DFT results

Formula & Symmetry & Case & measured & Method & Remark & Result \\
\hline
RhPtAg$_{2}$Cd$_{4}$ & P4/mmm & - & - & r²SCAN & metallic, and in good metals electrons carry most of the heat & Debye mean of the sound speeds 1.84 km/s; highest sound speed in any direction 4.10 km/s; lowest sound speed in any direction 1.09 km/s; acoustic impedance of a polycrystal 43.0 MRayl; least lattice thermal conductivity at 300 K by Cahill's model 0.55 W/(m K) \\
NiSbTe & P2$_{1}$3 & - & - & r2SCAN+rVV10 & - & magnetic moment 0.00 μB per atom \\
NdNi4B & P6/mmm, hexagonal & - & NdNi4B (phase not stated): saturation moment per atom 0.283 μB & PBE & 4f moments left out & magnetic moment 0.00 μB per atom \\
RhH$_{3}$ & R$\bar{3}$c & spin polarization neglected & - & r²SCAN & - & volume 6.8 Å³ per atom \\
LuNiBC & P4/nmm & - & - & r²SCAN & - & formation energy -0.64 eV per atom \\
Te & Cmmm & - & - & PBE & - & magnetic moment 0.00 μB per atom \\
BaCeO$_{3}$ & Imma & - & - & r²SCAN & - & bulk modulus 119 GPa \\
EuInBS$_{3}$ & C2/m & - & - & r2SCAN+rVV10 & the magnetic order is undecided & largest atomic moment 6.82 μB; magnetisation 0.57 T; size of the spin polarisation at Fermi level 90 %; lead of parallel spins over the best other order 4 meV per magnetic atom \\